RuV$_2$O$_6$ (P2$_1$/c) / r2SCAN+U / maximum local magnetic moment: 1.00 μB / saturation magnetisation μ_0M_s: 0.00 T / Fermi-level spin polarization magnitude: 100 % / energy of the lowest non-ferromagnetic order relative to the ferromagnetic state: -81 meV per magnetic atom
Li3Mn4CuP4 (Pccm) / r2SCAN meta-GGA / incompressibility: 63 GPa
CrFe2P3 (Pnma) / r2SCAN meta-GGA / maximum local magnetic moment: 1.89 μB / saturation magnetisation μ_0M_s: 0.00 T / Fermi-level spin polarization magnitude: 0.00 % / energy of the lowest non-ferromagnetic order relative to the ferromagnetic state: -28 meV per magnetic atom
AlO(NO$_3$) (P2/c) / r2SCAN+rVV10 / V/N: 10 Å^3/atom
Mn$_3$Rh$_3$Si$_2$B(10-10) surface (P-62m) / r2SCAN meta-GGA / work function Φ: 4.5 eV
Au$_2$(O$_2$)F$_6$ (P-1) / r2SCAN+rVV10 / E$_{form}$: -0.9 eV/atom
BaSiBi (P-1) / r2SCAN meta-GGA / V/N: 36 Å^3/atom
Pb₂TiReO₆(101̄) surface (C2/m) / r2SCAN meta-GGA / surface energy σ: 1.0 J/m²